Computed values

| Compound | Method | Remark | Result |
|---|---|---|---|
| single Mo atom adsorbed on the Co(0001) surface at 1/4 ML S coverage | transition-state theory on r2SCAN+rVV10 | not checked against measurements; the added element's arrangement is assumed; the prefactor is assumed, and may be tenfold off | site-to-site jump frequency per path along the easiest direction at 25 °C 0.00097 s⁻¹; site-to-site jump frequency per path along the easiest direction at 100 °C 1.8 s⁻¹; site-to-site jump frequency per path along the easiest direction at 250 °C 11000 s⁻¹; site-to-site jump frequency per path along the easiest direction at 400 °C 1.4e+06 s⁻¹ |
| Au/Ir(111) (single adatom) | transition-state theory on r2SCAN+rVV10 | this method missed its lab check on barriers; only a scale, as the barrier is under 3 kT | site-to-site jump frequency per path along the easiest direction at 400 °C 6.4e+10 s⁻¹ |
| single Co adatom on a pseudomorphic monolayer Co film on Cu(100) | transition-state theory on r2SCAN+rVV10 with PBEsol's prefactor | not checked against measurements; the added element's arrangement is assumed | site-to-site jump frequency per path along the easiest direction at 25 °C 2.6 s⁻¹; site-to-site jump frequency per path along the easiest direction at 100 °C 700 s⁻¹; site-to-site jump frequency per path along the easiest direction at 250 °C 410000 s⁻¹; site-to-site jump frequency per path along the easiest direction at 400 °C 1.4e+07 s⁻¹ |
| a single Mn adatom on bare θ-TaN(0001), ending in Ta | transition-state theory on r2SCAN+rVV10 with rev-vdW-DF2's prefactor | this method missed its lab check on barriers; the program warned about an electronic state; the slab's magnetism may be an artefact | site-to-site jump frequency per path along the easiest direction at 25 °C 4.8e+09 s⁻¹; site-to-site jump frequency per path along the easiest direction at 100 °C 1.3e+10 s⁻¹ |